* loss of one H atom from adsorbed CH₃CH₂I to the Mo(110) surface, leaving CH₃CHI* and H*, at an oxygen precoverage of 10.7 atoms per nm², periodic surface cell of 1.12 square nanometres: harmonic transition-state theory on optB88-vdW//rev-vdW-DF2 (remark: the same calculation in rev-vdW-DF2 missed its lab check on clean surfaces' barriers; the layer has a lower arrangement that the search missed; the layer rearranges into a higher form than its reference, and a lower one may exist; further bonds break past the saddle) log10 of the forward rate constant in s⁻¹ at 200 °C 0.0, log10 of the forward rate constant in s⁻¹ at 300 °C 2.1, log10 of the forward rate constant in s⁻¹ at 400 °C 3.7
* the reaction Ru(Me-amd)2(CO)2* → Ru(Me-amd)2(CO)* + CO* on Ru(10-15) precovered with 5.9 CO per nm², 1.69 nm² cell, Me-amd: N,N'-dimethylacetamidinate: harmonic transition-state theory on optB88-vdW//rev-vdW-DF2 (remark: the same calculation in rev-vdW-DF2 missed its lab check on clean surfaces' barriers; the saddle has no imaginary mode on a rigid slab; may be too fast, as any rise to the separated fragments isn't counted) log10 of the forward rate constant in s⁻¹ at 200 °C 8.2, log10 of the forward rate constant in s⁻¹ at 300 °C 9.0, log10 of the forward rate constant in s⁻¹ at 400 °C 9.5
* H loss from cyclo[CH₂CH₂CHCHCH₂CHCHCH]* to the surface, giving cyclo[CH₂CHCHCH₂CHCHCHCH]* + H*, on Rh(100): harmonic transition-state theory on r2SCAN+rVV10//rev-vdW-DF2 (remark: the same calculation in rev-vdW-DF2 missed its lab check on barriers) log10 of the forward rate constant in s⁻¹ at 200 °C 11.3, log10 of the forward rate constant in s⁻¹ at 300 °C 11.5, log10 of the forward rate constant in s⁻¹ at 400 °C 11.7, log10 k_b (s⁻¹ per site, unit coverages) at 300 °C 3.9
* bond scission of adsorbed CH₃C(CH)OH that gives CH₃C(C)OH* and H* on iridium (100): harmonic transition-state theory on r2SCAN+rVV10//rev-vdW-DF2 (remark: the same calculation in rev-vdW-DF2 missed its lab check on barriers) log10 of the forward rate constant in s⁻¹ at 200 °C 8.1, log10 of the forward rate constant in s⁻¹ at 300 °C 9.1, log10 of the forward rate constant in s⁻¹ at 400 °C 9.8, log10 k_b (s⁻¹ per site, unit coverages) at 300 °C 0.9
* Ta(CH₃O)₅(NH₂)* + H* → Ta(CH₃O)₄(NH₂)* + CH₃OH* on the N-terminated ε-TaN(101̄1) surface: harmonic transition-state theory on rev-vdW-DF2 (remark: this method missed its lab check on barriers) log10 of the site-normalized forward rate constant in s⁻¹ at unit coverages, 200 °C -4.8, log10 of the site-normalized forward rate constant in s⁻¹ at unit coverages, 300 °C -1.3, log10 of the site-normalized forward rate constant in s⁻¹ at unit coverages, 400 °C 1.1
* reaction Al(EtCp)(CH3)2* → Al(CH3)2* + (EtCp)* on Al-terminated RuAl(100): harmonic transition-state theory on r2SCAN+rVV10//rev-vdW-DF2 (remark: the same calculation in rev-vdW-DF2 missed its lab check on barriers; an adsorbate's ring lies on the surface, and has nearly left its metal) log10 of the forward rate constant in s⁻¹ at 200 °C 6.2, log10 of the forward rate constant in s⁻¹ at 300 °C 7.3, log10 of the forward rate constant in s⁻¹ at 400 °C 8.0
* reaction AlH2(acac)* → AlH(acac)* + H* on Al/Cu-terminated η2-CuAl(001) (axes b < c < a), acac: acetylacetonate: harmonic transition-state theory on r2SCAN+rVV10//rev-vdW-DF2 (remark: the same calculation in rev-vdW-DF2 missed its lab check on barriers) log10 of the forward rate constant in s⁻¹ at 200 °C 6.5, log10 of the forward rate constant in s⁻¹ at 300 °C 7.7, log10 of the forward rate constant in s⁻¹ at 400 °C 8.6, log10 k_b (s⁻¹ per site, unit coverages) at 300 °C 8.3, base-10 logarithm of the reactive sticking coefficient at 300 °C 0.0
* reaction iPr-amd* → CH3CH(CH2)NC(CH3)NCH(CH3)CH3* + H* on Ni/Si-terminated NiSi(010) (axes b < a < c), iPr-amd: N,N'-diisopropylacetamidinate: harmonic transition-state theory on RPBE//rev-vdW-DF2 (remark: may include a sideways shift of the top layer, which this method favours) log10 of the forward rate constant in s⁻¹ at 200 °C 1.6, log10 of the forward rate constant in s⁻¹ at 300 °C 3.5, log10 of the forward rate constant in s⁻¹ at 400 °C 4.8, log10 k_b (s⁻¹ per site, unit coverages) at 300 °C -1.1